Simulation summary

Formula & Space group & System & Theory & Remark & Result \\
\hline
hexagonal CrBeLa3S7 & No. 173 & - & DFT-HSE06 & - & computed band gap Eg 2.16 eV \\
Zn4Se3S & P-43m & - & HSE06, with r²SCAN's spin-orbit correction & - & computed photodiode Eg 2.40 eV \\
trigonal Bi2Sr2Se5 & No. 164 & - & vdW-DF-cx & - & mean atomic volume 29.1 Å³/atom \\
tialite (aluminum titanate) & - & temperature: 300, grain: 20, mass of: Ti, mass: 183.8 & Boltzmann equation in r²SCAN, with Ti's mass set to 183.8 & - & off-diagonal share of the phonon thermal conductivity at 300 K from r2SCAN Boltzmann transport with one atomic species assigned a different mass 6.18 %; r2SCAN BTE 4ph share of heat-carrying phonon scattering at T = 300 K with mass substitution on one element 8.4 %; phonon MFP at 50% κL accumulation at 300 K from the r2SCAN BTE with the atomic mass of one element modified 152.4 nm; lattice thermal conductivity along the a axis at 300 K from the Boltzmann transport equation in r2SCAN with the atomic mass of one element changed 10.78 W m-1 K-1; r2SCAN lattice thermal conductivity κ_lat in the b direction at 300 K from the Boltzmann transport equation with one element's mass altered 10.87 W m-1 K-1; c-axis lattice thermal conductivity at 300 K from the Boltzmann transport equation in r2SCAN with the atomic mass of one element altered 9.06 W m-1 K-1 \\
tetragonal Sn2InBrCl4 & No. 140 & - & DFT-HSE06 & - & computed band gap Eg 3.36 eV \\
orthorhombic V2TaC & No. 63 & - & phonons alone in PBEsol, at 300 K, with spin-orbit coupling & - & phonon-limited electrical resistivity at 300 K including spin-orbit coupling 15.14 micro-ohm cm; electron mean free path at 300 K including spin-orbit coupling 10.1 nm \\
orthorhombic AlMgON & No. 29 & - & DFT-r2SCAN & - & mean atomic volume 11.1 Å³/atom \\
orthorhombic Fe3Mn5 & No. 65 & - & DFT-r2SCAN & - & ρ_calc 7.25 g/cm^3; energy above the convex hull of competing phases 71 meV atom⁻¹; cohesive energy 3.70 eV per atom; N(EF) 0.54 per eV per atom \\
orthorhombic yttrium cobaltite & - & - & r²SCAN+U & - & B0 219 GPa \\
orthorhombic MgCuO2 & No. 67 & - & r²SCAN with the gap of HSE06, with independent particles & - & 248 nm k value of the film 1.43; optical constant n of the film at a wavelength of 248 nm 0.85 \\
hexagonal yttrium indium oxide & No. 185 & - & DFT-r2SCAN & - & B0 158 GPa \\
orthorhombic lithium aluminum selenide & No. 33 & - & DFT-r2SCAN & - & enthalpy of formation -1.26 eV per atom \\
cubic InHfAu2 & No. 225 & (110) face & DFT-r2SCAN & - & surface energy σ 1.12 J/m2 \\
monoclinic Ir3ZrSi2 & No. 12 & - & r²SCAN+rVV10 & - & shear modulus 97 GPa; modulus of elasticity in tension 258 GPa \\
Zr5CdPb3 & P63/mcm & - & the Boltzmann equation for a metal (r²SCAN, scaled by Ziman's formula, with PBEsol's spin-orbit correction) & - & phonon contribution to the resistivity at 77 K from Ziman's formula with the r2SCAN functional and any spin-orbit coupling (SOC) correction 18.82 micro-ohm cm \\
orthorhombic Ti2ScN2 & No. 71 & - & r²SCAN, for the best-conducting or the mean polarisation & above a zero of ε1 at 1.18 eV that is too damped to count & Epl of the lowest plasmon mode (best-conducting or average polarization) 6.16 eV \\